* Ca4GeBi (C2/c, #15): DFT-r2SCAN N(EF) including spin-orbit coupling 0.19 per eV per atom